Computed values

formula, space group, method, result, experiment
lithium aluminum hexahydride (Li₃AlH₆), "P2₁/c, no. 14", r²SCAN shifted to the HSE06 gap, refractive index at 589 nm (along b) 1.92; refractive index at 589 nm (at 6° from a) 1.94; refractive index at 589 nm (nearly perpendicular to the ab plane) 1.96, -
Mg₃Mo₂O₈(SeO₃), "P-1, no. 2", r²SCAN shifted to the HSE06 gap, refractive index at 589 nm (at 37° from c) 2.04; refractive index at 589 nm (at 35° from b) 2.09; refractive index at 589 nm (at 35° from a) 2.11, -
CaFe2F10, Pc, r²SCAN+U shifted to the HSE06 gap, refractive index at 589 nm (along c) 1.56; refractive index at 589 nm (along b) 1.73; refractive index at 589 nm (perpendicular to the bc plane) 1.75, -
arsenic triacetate (C₆H₉AsO₆), "R3c, no. 161", r²SCAN+rVV10 shifted to the HSE06 gap, refractive index at 589 nm (across c) 1.66; refractive index at 589 nm (along c) 1.59, -
Cs2BiBr5, Pnma, r²SCAN shifted to the HSE06 gap with spin–orbit coupling, refractive index at 589 nm (along a) 2.14; refractive index at 589 nm (along b) 2.23; refractive index at 589 nm (along c) 2.23, -
PbMnO(BO₃), "Pnma, no. 62", r²SCAN+U shifted to the HSE06 gap, refractive index at 589 nm (along a) 2.05; refractive index at 589 nm (along b) 2.22; refractive index at 589 nm (along c) 2.23, -
LiSrYS₃, "C2/m, no. 12", r²SCAN shifted to the HSE06 gap, refractive index at 589 nm (along c) 2.30; refractive index at 589 nm (perpendicular to the bc plane) 2.35; refractive index at 589 nm (along b) 2.36, -
SmDyCF₂, "P3m1, no. 156", r²SCAN shifted to the HSE06 gap, refractive index at 589 nm (across c) 3.38; refractive index at 589 nm (along c) 2.71, -
Na₂TlAsBr₆, "R3, no. 146", r²SCAN+rVV10 shifted to the HSE06 gap, refractive index at 589 nm (across c) 2.31; refractive index at 589 nm (along c) 2.33, -
Rb₂PbF₄, "Pbam, no. 55", r²SCAN shifted to the HSE06 gap, refractive index at 589 nm (along a) 1.57; refractive index at 589 nm (along b) 1.58; refractive index at 589 nm (along c) 1.60, -
ThOsH₆, "R-3m, no. 166", r²SCAN shifted to the HSE06 gap, refractive index at 589 nm (across c) 2.88; refractive index at 589 nm (along c) 2.97, -
Pb(N₃)Cl, "P2₁/m, no. 11", r²SCAN shifted to the HSE06 gap with spin–orbit coupling, refractive index at 589 nm (nearly perpendicular to the ab plane) 2.13; refractive index at 589 nm (along b) 2.14; refractive index at 589 nm (at 5° from a) 3.04, -
KCuScF₆, "C2, no. 5", r²SCAN shifted to the HSE06 gap, refractive index at 589 nm (at 36° from c) 1.37; refractive index at 589 nm (at 38° from a) 1.42; refractive index at 589 nm (along b) 1.42, -
Li₈HfO₆, "R-3, no. 148", r²SCAN shifted to the HSE06 gap, refractive index at 589 nm (across c) 1.75; refractive index at 589 nm (along c) 1.78, -
Cu₄O(SeO₃)₃, "P-1, no. 2", r²SCAN shifted to the HSE06 gap, refractive index at 589 nm (at 49° from b) 1.96; refractive index at 589 nm (at 28° from a) 1.99; refractive index at 589 nm (at 31° from c) 2.05, -
magnesium arsenate (Mg₃(AsO₄)₂), "Cmce, no. 64", r²SCAN shifted to the HSE06 gap, refractive index at 589 nm (along a) 1.76; refractive index at 589 nm (along b) 1.74; refractive index at 589 nm (along c) 1.74, -
CuSe₂Br₆, "P-1, no. 2", r²SCAN+rVV10 shifted to the HSE06 gap, refractive index at 589 nm (at 22° from a) 2.07; refractive index at 589 nm (at 32° from b) 2.70; refractive index at 589 nm (at 42° from c) 3.88, -
LiTlSrBr₄, "P2₁/m, no. 11", r²SCAN shifted to the HSE06 gap with spin–orbit coupling, refractive index at 589 nm (along b) 1.94; refractive index at 589 nm (nearly perpendicular to the bc plane) 1.95; refractive index at 589 nm (at 6° from c) 2.01, -
C₁₂H₁₀N₂O₅Pb, "Cc, no. 9", r²SCAN+rVV10 shifted to the HSE06 gap, refractive index at 589 nm (at 27° from a) 1.75; refractive index at 589 nm (at 48° from c) 1.81; refractive index at 589 nm (along b) 1.88, -
BaTeSe₂, "P2/m, no. 10", r²SCAN+rVV10 shifted to the HSE06 gap, refractive index at 589 nm (nearly perpendicular to the bc plane) 2.50; refractive index at 589 nm (at 9° from c) 4.44; refractive index at 589 nm (along b) 4.99, -
yttrium pyrogermanate (Y₂Ge₂O₇), "P-1, no. 2", r²SCAN shifted to the HSE06 gap, refractive index at 589 nm (at 39° from c) 1.85; refractive index at 589 nm (at 27° from b) 1.86; refractive index at 589 nm (at 35° from a) 1.87, -
tetrarooseveltite (bismuth arsenate), -, r²SCAN shifted to the HSE06 gap with spin–orbit coupling, refractive index at 589 nm (across c) 2.30; refractive index at 589 nm (along c) 2.27, "refractive index = 2.2 (β, at 589 nm, only one index listed), refractive index = 2.2 (tetrarooseveltite, scheelite type, at 589 nm, mean index)"
Ba₃SbBO₃, "P6₃/mmc, no. 194", r²SCAN+rVV10 shifted to the HSE06 gap, refractive index at 589 nm (across c) 2.52; refractive index at 589 nm (along c) 2.59, -
Hf₂NiRuSb₂, "I-42d, no. 122", r²SCAN shifted to the HSE06 gap, refractive index at 589 nm (across c) 4.90; refractive index at 589 nm (along c) 5.23, -